zincblende MoN by PBE (remark: doubtful: it includes the strain energy of another functional's geometry) → ΔE relative to P63mc 335.6 meV/atom
wurtzite ZnS, wurtzite-type initial configuration by PET-OMat-S (machine-learned potential) → ΔE relative to P63mc 1.91 meV/atom
2H-SnS2 [P-3m1] by optB88-vdW → ΔE relative to P63mc -1.01 meV/atom
2H-SiC [P63mc], started as wurtzite by PBEsol (remark: doubtful: it includes the strain energy of another functional's geometry) → ΔE relative to P63mc 4.16 meV/atom
C1 Sn1 [P3m1, #156] by PBE → ΔE relative to P63mc 0.27 meV/atom